Calculated properties

According to GAM, a neutral missing La atom in Ir1 La2 Ni4 Sb3 [P$\bar{4}$m2] (30 atoms/cell) has a density of electronic states g(E) within roughly 0.4 eV on either side of the Fermi level of 0.987 states/eV per atom.
At the PBEsol level, Ti at the Cr position in A-site-ordered spinel CuInCr$_{4}$S$_{8}$ (1-in-8 replacement) shows a unit cell dimension a of 9.950 angstrom, a mean dopant-site bond length (CN = 6) of 2.440 angstrom and an atomic volume change ΔΩ/Ω$_{0}$ of -0.393 %.
According to r2SCAN, a (11$\bar{2}$0)-oriented surface of C1 Ge1 Pb2 [R3m] (film thickness 6.1 Å) has a density of electronic states g(E) within roughly 0.2 eV on either side of the Fermi level of 0.315 states/eV per atom.
According to r2SCAN, a neutral Ir antisite on the La site in Ir1 La3 Ni2 Sn3 [P31m] (relative to the pure elements, supercell of 27 atoms) has a defect formation energy of 3.46 eV.
At the PBEsol level, a (11$\bar{2}$0)-oriented surface of O7 P1 V3 [R3m] (film thickness 4.0 Å) shows a surface energy of 1.54 J/m2.
According to HSE06, a neutral Ba vacancy in BaZn2Si2 [I4/mmm] (25-atom cell) has a density of electronic states g(E) within roughly 0.4 eV on either side of the Fermi level of 0.209 states/eV per atom.
According to PET-OMAD-S (machine-learned potential), the (110) surface of Ta5W4 [I4/mmm] (20.5 Å film) has a surface energy of 2.91 J/m2.
According to r2SCAN+rVV10, the (100) surface of MnPtCu2 [I4/mmm] (5.5 Å film) has a density of electronic states g(E) within roughly 0.2 eV on either side of the Fermi level of 0.448 states/eV per atom, a near-E$_{F}$ spin polarization of -21.25 % and a maximum spin magnetic moment on a single atom of 4.378 Bohr magnetons.
At the r2SCAN level, Cd2 Ge1 Pt2 Si1 [Pmc2$_{1}$] shows a calculated density of 11.35 g/cc, an average nearest-neighbour interatomic distance of 2.604 angstrom, a unit cell dimension a of 3.855 angstrom, a b-axis lattice constant of 8.052 angstrom, a lattice parameter c of 6.746 angstrom and an average bond length from Si to its 4 closest atoms of 2.485 angstrom.
At the PBEsol level, Sb at the Nb position in Heusler NbCo$_{2}$Al [Fm$\bar{3}$m] (1-in-8 replacement) shows a density of electronic states g(E) within roughly 0.4 eV on either side of the Fermi level of 0.643 states/eV per atom, a near-E$_{F}$ spin polarization of -3.77 %, a total magnetic moment per cell of 15.06 Bohr magnetons and a maximum spin magnetic moment on a single atom of 1.018 Bohr magnetons.
According to HISS+SOC, a nanosheet of Au2 F8 Mg1 [C2/m] (layer count 2) has an ionization potential of 10.10 eV.
At the HSE06 level, the (11-20) surface of Pt2NiAg [R-3m] (8.2 Å film) shows a work function Φ of 4.45 eV.
According to r2SCAN+rVV10, NiBiTe [Pmn21] has a density of electronic states g(E) within roughly 0.4 eV on either side of the Fermi level of 0.509 states/eV per atom.
At the PBEsol level, Al2 Sn4 Sr3 [C2/m] (remark: without LO-TO splitting) shows a top zone-centre optical mode of 257 1/cm.
At the PBEsol level, the (010) surface of CaBiO2Cl [P21/m] (10.2 Å film) shows a surface energy of 0.59 J/m2.
At the r2SCAN level, a neutral missing Au atom in Au1 Ni4 Sc1 [F$\bar{4}$3m] (24 atoms/cell) shows a density of electronic states g(E) within roughly 0.4 eV on either side of the Fermi level of 0.978 states/eV per atom.
According to MS0, a (001)-oriented surface of Pb5 Se7 Sn2 [C2/m] (film thickness 9.5 Å) has a conduction band minimum below the vacuum level of 3.96 eV.
According to r2SCAN, Y2Pt2In3 [C2/m] has a unit cell dimension a of 10.42 angstrom, a b-axis lattice constant of 4.363 angstrom and a lattice parameter c of 7.381 angstrom.
According to HSE06, La1 P1 Pt2 Sn1 [P4/nmm] has a calculated band gap of 0.00 eV.
According to MACE-MPA-0 (machine-learned potential), Al1 Cr1 Hf1 Ru1 [F$\bar{4}$3m] has a B$_{0}$ of 163 GPa.
At the r2SCAN+D3(BJ)-ATM level, a nanosheet of Br2 Ca3 Cu2 O4 [I4/mmm] (layer count 2) shows a density of electronic states g(E) within roughly 0.2 eV on either side of the Fermi level of 0.141 states/eV per atom.
At the BEEF-vdW level, Fe2 Ni1 Pt1 [I4/mmm] shows a density of electronic states g(E) within roughly 0.2 eV on either side of the Fermi level of 0.619 states/eV per atom, a Fermi-surface average of v$_{F}$ of 4.415 10⁵ m/s, a near-E$_{F}$ spin polarization of -50.99 % and a maximum spin magnetic moment on a single atom of 2.798 Bohr magnetons.
According to PBEsol, a neutral H interstitial in Ca1 Ga2 Rh3 [P6/mmm] (relative to the pure elements, supercell of 36 atoms) has a defect formation energy of -0.65 eV.
At the r2SCAN level, a neutral Co antisite on the Hf site in Co4 Hf1 Y1 [F$\bar{4}$3m] (24 atoms/cell) (remark: doubtful: two programs disagree under PBEsol) shows a total magnetic moment per cell of 19.85 Bohr magnetons.
At the PET-MAD-S 1.6 (machine-learned potential) level, a (001)-oriented surface of As1 Ti2 [Pnma] (film thickness 4.1 Å) shows a surface energy of 1.99 J/m2.
At the HSE06 level, Cr3 Fe1 Mo2 [R$\bar{3}$m] shows a density of electronic states g(E) within roughly 0.4 eV on either side of the Fermi level of 0.754 states/eV per atom.
According to WC, a neutral missing In atom (site 4 of 5) in In5 N6 Sc1 [P3m1] (36 atoms/cell) has a total magnetic moment per cell of 3 Bohr magnetons and a maximum spin magnetic moment on a single atom of 0.779 Bohr magnetons.
At the PBEsol level, Ca1 O8 Ta3 [Cm] shows a cell volume per atom of 14.2 A^3/atom.
At the WC level, Se substituting for Br (4-fold site) in RbCu2Br3 [Cmcm] (1 in 12) shows a total magnetic moment per cell of 0.990 Bohr magnetons and a maximum spin magnetic moment on a single atom of 0.200 Bohr magnetons.
At the rVV10 level, Bi substituting for Se (site 3 of 3) in WMoSSe3 [P2/m] (1 in 12) (remark: doubtful: the moment doesn't fit the electron count, so bands are partly filled on this k-mesh) shows a total magnetic moment per cell of 0.749 Bohr magnetons and a maximum spin magnetic moment on a single atom of 0.103 Bohr magnetons.
At the r2SCAN level, Ir at the Pt position in L12 VPt$_{3}$ (1-in-24 replacement) (remark: doubtful) shows a density of electronic states g(E) within roughly 0.4 eV on either side of the Fermi level of 0.884 states/eV per atom, a near-E$_{F}$ spin polarization of 55.62 %, a total magnetic moment per cell of 10.44 Bohr magnetons and a maximum spin magnetic moment on a single atom of 1.767 Bohr magnetons.
According to r2SCAN+D3(BJ)-ATM, Se at the As position in As1 In4 P2 Sb1 [I$\bar{4}$] (1-in-5 replacement) (remark: doubtful) has a substitution energy of -0.06 eV.